First-principles data

Calculations on boundary diffusion of the substitutional-W/Ru-site-vacancy pair along the Σ3 (112) symmetric tilt boundary with [1-10] tilt axis in CsCl-type RuAl with RPBE (remark: not checked against measurements; the defect's lowest form includes an antisite, and might come apart) yield an energy change on moving the defect from bulk RuAl to the boundary (negative if energetically favourable) of -1.26 eV.